[rev-vdW-DF2] TiSe2 (R-3c), element: Mg: theoretical Eg (Mg-filled) = 0.00 eV